crystal; system; theory; ionization potential (IP) [eV]
orthorhombic BaSiO3; (100) facet, SiO-terminated, with Ba2O4 beneath, from the bulk band edges; DFT-HSE06; 6.99